Computed values

Q: What does r2SCAN give for SrGeP₂Se₆ (No. 4)?
A: The ε_inf is 6.90.

Task: estimate the r²SCAN+rVV10 result for cubic Cs₂NaLaBr₆.
Answer: volume 37.7 A^3/atom

Task: estimate the r2SCAN result for KF3 (R-3m).
Answer: mean refractive index change per unit pressure 17.63 10⁻³ per GPa, stress-optical constant C_max 25.23 per TPa, max. AOFM for longitudinal acoustic waves 22.66 10⁻¹⁵ s³/kg and maximum Brillouin figure of merit n⁷p²/(ρv) 548.9 10⁻⁹ m² s/kg

Q: What does HSE06 give for ordered Sc₀.₇₅Ga₀.₂₅N (No. 221)?
A: The computed VBM–CBM gap is 0.64 eV.

Q: What does r2SCAN give for orthorhombic perovskite YScO₃?
A: The ε_inf is 4.35, the min. optical phonon freq. (Γ point) is 96 cm-1, the frequency of the highest optical mode at the Γ point (LO–TO splitting included) is 705 cm-1 and the mean polar phonon frequency is 169 cm-1.

Q: What does r2SCAN give for Na3CaNiGe (P4/nmm)?
A: The minimum principal-axis plasma energy ħω_p,min is 2.95 eV, the solar absorptance αs (flat surface) is 25 %, the LSPR quality factor −ε′/ε″ (λ = 633 nm) is 2.04, the power reflection coefficient at 633 nm is 75 %, the visible light transmittance of a film 10 nm thick is 65 % and the 633 nm reflectivity contrast between light polarizations is 12 points.

Task: estimate the r2SCAN result for Tl₂TiS₃ (No. 11).
Answer: volume 24.0 A^3/atom

Task: estimate the r²SCAN+rVV10 result for ordered Cs₀.₄K₁.₆UO₄ (No. 139).
Answer: frequency of the lowest-lying optical mode 15 cm-1, frequency of the highest optical mode at the Γ point (LO–TO splitting included) 787 cm-1 and frequency ω for in-phase motion of potassium and its periodic copies 130 cm-1

Task: estimate the r²SCAN+rVV10 result for Tl3SbS3 (R3m).
Answer: min. optical phonon freq. (Γ point) 34 cm-1, frequency of the highest optical mode at the Γ point (LO–TO splitting included) 332 cm-1 and mean polar phonon frequency 77 cm-1

Task: estimate the phonons alone in PBEsol, at 300 K result for LiZrSiAs (No. 129).
Answer: electron mean free path at 300 K 17.0 nm

Q: What does HSE06 give for Zn₃O₂S (No. 36)?
A: The volume is 14.2 A^3/atom.

Q: What does DD-r²SCANH with spin-orbit coupling give for Tl₄OF₂ (No. 12)?
A: The DD-r²SCANH Eg(min. direct) − Eg(fundamental) is 0.20 eV.

Task: estimate the HSE06+D3 result for Sr₂NI (No. 166).
Answer: computed lowest direct bandgap 2.81 eV, density 5.16 g/cc and E_hull (compound itself excluded from the hull) -101 meV per atom

Task: estimate the r²SCAN's bands fitted to HSE06's (with spin-orbit coupling) result for hexagonal ZnS (temperature: 300, bands: hse06, carriers: holes, doping: 19).
Answer: band-gap energy of the bands employed, from HSE06 with spin-orbit coupling (SOC) 3.33 eV

Task: estimate the r2SCAN result for LiScCoSn (No. 216).
Answer: volume 16.0 A^3/atom

Q: What does HSE06 give for MgZnNF (No. 74)?
A: The computed VBM–CBM gap is 2.40 eV.

Q: What does r²SCAN+rVV10 give for InNbS₂ (No. 187)?
A: The volume is 20.4 A^3/atom.

Task: estimate the rev-vdW-DF2 result for Li3CuGeS4 (P-42m).
Answer: total magnetic moment per atom 0.00 μ_B/atom

Task: estimate the HSE06 result for RbBa₂SbS₅ (No. 140).
Answer: computed lowest direct bandgap 1.53 eV

Task: estimate the r2SCAN result for Zr₂N₂Se (No. 164).
Answer: total magnetic moment per atom 0.00 μ_B/atom

Task: estimate the r2SCAN result for ScTaS₂ (No. 187).
Answer: enthalpy of formation -1.46 eV/atom

Q: What does anisotropic Eliashberg theory in r²SCAN give for LiTl2 (I4/mmm)?
A: The r2SCAN superconducting critical temperature from the anisotropic Eliashberg equations is 3.2 K.

Task: estimate the r2SCAN result for Sc₃As₂S (No. 139).
Answer: ρ(300 K) for 8 nm × 8 nm wire from r2SCAN 32.1 μΩ cm

Task: estimate the PBEsol result for LiIrAl₂ (No. 225).
Answer: logarithmic average phonon frequency ω_log 17.1 meV, intrinsic London penetration depth 33 nm, superconducting coherence length in the clean limit 1307 nm and product λ⟨ω²⟩ of EPC constant and mean square phonon frequency 297 meV²

Q: What does r²SCAN, of the electrons alone, at long wavelengths give for Rb₂ZrO₃ (No. 63)?
A: The index of refraction (n) is 1.739 and the birefringence is 0.093.

Task: estimate the HSE06 result for LiAl(CN₂)₂ (No. 12).
Answer: computed VBM–CBM gap 4.75 eV

Task: estimate the r2SCAN result for CaThNi₈B₂ (No. 191).
Answer: total magnetic moment per atom 0.00 μ_B/atom

Q: What does r²SCAN+rVV10 give for TiTe (No. 187)?
A: The total magnetic moment per atom is 0.00 μ_B/atom.

Q: What does r2SCAN give for LaCuGa (P-6m2)?
A: The density is 6.81 g/cc, the E_hull (compound itself excluded from the hull) is 20 meV per atom and the DOS at the Fermi level is 0.64 per eV per atom.

Q: What does r²SCAN+rVV10 give for KBeBO₃ (No. 12)?
A: The min. optical phonon freq. (Γ point) is 90 cm-1 and the frequency of the highest optical mode at the Γ point (LO–TO splitting included) is 1430 cm-1.

Q: What does r2SCAN give for Nb₆AlTe (No. 200)?
A: The room-temperature resistivity is 189.0 μΩ cm.

Task: estimate the r2SCAN result for RbNa₂LuF₆ (No. 86).
Answer: total magnetic moment per atom 0.00 μ_B/atom